{"formula": "SiO2-on-silicon system with (001) substrate orientation", "case": "Si atom (bonded to 4 Si at 2.33 to 2.35 Å; 2.6 Å from the defect's centre; 6.4 Å into the Si from the other interface) at interstitial H (charge -1; 8.9 Å into the Si from the interface) in a stack", "xc": "HSE06 ΔSCF", "remark": "atoms' shifts narrowly missed their lab check; one small model of the interface; the frozen core made Si's shifts 12% too large in test molecules", "Si 2p CLS vs. the same atom with the defect absent [eV]": -0.59}
{"formula": "GaP", "case": "Si-vacancy pair (Si_Ga–V_Ga), charge -2, atom: Si with 4 P at 2.22 to 2.30 Å, part of the defect", "xc": "PBEsol ΔSCF on r2SCAN geometries", "remark": "such values missed their lab check; one k-point can split like atoms by about 0.3 eV; the frozen core may make Si's shifts 10 to 20% too large", "Si 2p core-level binding energy shift relative to substitutional Si on the Ga site in charge state +1 [eV]": -1.00}